DFT results

polar o-phase of ZrO₂ (Pca2₁), film orientation (101), -1% biaxial strain, lowest unconstrained path located for switching 32 formula units by DFT-r2SCAN (remark: not checked against measurements; its saddle is one of uniform reversal) -> switching barrier E_b 44.0 meV per formula unit